Computed values

When a selenium atom occupying a sulfur lattice site (Se_S) (next to 3 Re) in SnReS4 (P-6m2, #187) (1/16 substitution) is calculated with PBE+D3(BJ), the density of states within about 0.4 eV of the Fermi level is 0.348 states/eV per atom. When a chlorine atom occupying a selenium lattice site (Cl_Se) (next to 3 Mo) in NbMoS2Se2 (P3m1, #156) (1/8 substitution) is calculated with PBE+D3(BJ) (remark: doubtful: the average over energy may be far from the value at the Fermi level itself, and can even change the other way), the density of states within about 0.4 eV of the Fermi level is 0.467 states/eV per atom. We ran optB88-vdW on TaWMo10 (I4/mmm, #139) and found that its density of states within about 0.4 eV of the Fermi level is 0.585 states/eV per atom. When LaCoO3 (R-3c) is calculated with PBE, the density of states within about 0.4 eV of the Fermi level is 0.504 states/eV per atom. We ran LDA on C15 ZrMo2 (Fd-3m, #227) and found that its density of states within about 0.4 eV of the Fermi level is 0.650 states/eV per atom. When Ti2CO (R-3m, #166) is calculated with PBEsol, the density of states within about 0.4 eV of the Fermi level is 0.392 states/eV per atom. We ran PBE on a neutral missing magnesium atom (v_Mg) in MgCu2 (Fd-3m, #227) (periodic cell with 24 atoms) and found that its density of states within about 0.4 eV of the Fermi level is 0.362 states/eV per atom. When P substituting for C in Ti3C2Si (P63/mmc) (1 in 16) is calculated with PBEsol, the density of states within about 0.4 eV of the Fermi level is 0.320 states/eV per atom. When Fe7Ru (P-6m2) is calculated with r2SCAN+rVV10 (remark: doubtful: the cells may be in different spin or electronic states, so their differences needn't come from the stated change), the density of states within about 0.4 eV of the Fermi level is 1.203 states/eV per atom. We ran PBEsol on a tin atom occupying a hafnium lattice site (Sn_Hf) in δ-hafnium(III) nitride (1/27 substitution) and found that its density of states within about 0.4 eV of the Fermi level is 0.281 states/eV per atom. We ran AM05 on MoRu2Co (P4/mmm, #123) and found that its density of states within about 0.4 eV of the Fermi level is 0.858 states/eV per atom. We ran PBEsol on Ru2Fe2PdNi3 (P4mm) and found that its density of states within about 0.4 eV of the Fermi level is 1.243 states/eV per atom, its spin polarisation near the Fermi level is -21.12 % and its largest spin moment on one atom is 2.876 μB. We ran PBE on GeSiCSn (P-4m2, #115) (remark: doubtful) and found that its density of states within about 0.4 eV of the Fermi level is 0.214 states/eV per atom. When Sr2TiMoO6 (I4/m, #87) is calculated with LDA, the density of states within about 0.4 eV of the Fermi level is 0.305 states/eV per atom. We ran r2SCAN+rVV10 on Se substituting for N (site 2 of 4) in SbBN2 (P3m1) (6.25% Se) and found that its density of states within about 0.4 eV of the Fermi level is 0.187 states/eV per atom. We ran PBEsol on Ni5Au7AgIn3 (Amm2, #38) and found that its density of states within about 0.4 eV of the Fermi level is 0.624 states/eV per atom.